DFT results

Sr₅CaO₆ (space group #12)
functional: r2SCAN
volume: 16.6 Å³/atom